Calculated properties

1. Ca2CoIr2 (Immm), 193Ir Mössbauer spectrum: r²SCAN isomer shift against Ir metal (Ir) 2.17 mm/s
2. NiIr2Sn4 (R-3m), 193Ir Mössbauer spectrum: r²SCAN isomer shift against Ir metal (Ir) 0.16 mm/s
3. Sr2IrSbN (P4/mmm), 193Ir Mössbauer spectrum: r2SCAN+rVV10 isomer shift against Ir metal (Ir) 1.98 mm/s
4. Ir2FeGa (I4/mmm), 193Ir Mössbauer spectrum: r²SCAN isomer shift against Ir metal (Ir) -0.77 mm/s
5. InIrO4 (P21/c), 193Ir Mössbauer spectrum: r²SCAN isomer shift against Ir metal (Ir) -0.18 mm/s
6. Y3Ru2Ir (P4/mmm), 193Ir Mössbauer spectrum: r²SCAN isomer shift against Ir metal (Ir) 1.23 mm/s
7. Ba5Ir2 (C2/c), 193Ir Mössbauer spectrum: r²SCAN isomer shift against Ir metal (Ir) 2.35 mm/s
8. NiRhIr (Imm2), 193Ir Mössbauer spectrum: r²SCAN isomer shift against Ir metal (Ir) 0.75 mm/s
9. CrFe2Ir (I4/mmm), 193Ir Mössbauer spectrum: r²SCAN isomer shift against Ir metal (Ir) 1.24 mm/s
10. La3MgIr2 (Ibam), 193Ir Mössbauer spectrum: r²SCAN isomer shift against Ir metal (Ir) 3.03 mm/s
11. La6Ir2AuTe3 (C2/m), 193Ir Mössbauer spectrum: r2SCAN+rVV10 isomer shift against Ir metal (Ir) 3.69 mm/s
12. Mg5Rh2Ir (I4/mmm), 193Ir Mössbauer spectrum: r²SCAN isomer shift against Ir metal (Ir) -0.21 mm/s
13. ScMgIr2Ga2 (P-3m1), 193Ir Mössbauer spectrum: r²SCAN isomer shift against Ir metal (Ir) 0.41 mm/s
14. PuRhIrGe2 (I-4m2), 193Ir Mössbauer spectrum: r²SCAN isomer shift against Ir metal (Ir) -0.47 mm/s
15. Sc2IrSn (P4/mmm), 193Ir Mössbauer spectrum: r²SCAN isomer shift against Ir metal (Ir) 1.29 mm/s
16. CoSc2IrO8 (Cmmm), 193Ir Mössbauer spectrum: r²SCAN isomer shift against Ir metal (Ir) 1.35 mm/s
17. Mg3Ir2Al (Fd-3m), 193Ir Mössbauer spectrum: r²SCAN isomer shift against Ir metal (Ir) 0.39 mm/s
18. HfCoIr (Imma), 193Ir Mössbauer spectrum: r²SCAN isomer shift against Ir metal (Ir) 1.32 mm/s
19. IrPtB (Fdd2), 193Ir Mössbauer spectrum: r²SCAN isomer shift against Ir metal (Ir) -0.40 mm/s
20. CaZr2IrO8 (Cmmm), 193Ir Mössbauer spectrum: r²SCAN isomer shift against Ir metal (Ir) 0.67 mm/s
21. Mg3Ir (P63cm), 193Ir Mössbauer spectrum: r²SCAN isomer shift against Ir metal (Ir) 1.14 mm/s
22. LaHfIr2Al (I-4m2), 193Ir Mössbauer spectrum: r²SCAN isomer shift against Ir metal (Ir) 2.08 mm/s
23. Ca4IrGa12 (Im-3m), 193Ir Mössbauer spectrum: r²SCAN isomer shift against Ir metal (Ir) -0.13 mm/s, quadrupole splitting (Ir) 0.00 mm/s
24. La6RhIr (P-31c), 193Ir Mössbauer spectrum: r²SCAN isomer shift against Ir metal (Ir) 3.91 mm/s